{"compound": "monoclinic ZrO2", "space_group": "P21/c", "system": "interstitial Zr, charge +1, spin 1/2, about C1 symmetry, nucleus: Zr with 7 O at 2.06 to 2.33 Å and 1 Zr at 2.57 Å, 2.57 Å from the atom with the most spin", "method": "HSE06", "remark": "not checked against measurements", "quadrupolar coupling constant of ⁹¹Zr [MHz]": 47.6, "asymmetry parameter of the electric-field-gradient (EFG) tensor": 0.53}